Computed values

According to PBEsol on HSE06 geometries, substitutional molybdenum on the zirconium site (Mo(Zr)) in monoclinic ZrO₂ (charge 0, spin 1, about C1 symmetry, nucleus: Zr with 7 O at 2.05 to 2.28 Å, 3.43 Å from the atom with the most spin) (remark: hardly checked against measurements for such a metal; the isotropic part is numerically unsure by about 3 MHz; the isotropic part lacks core polarization) has an isotropic ⁹¹Zr hyperfine coupling a of -5.46 MHz.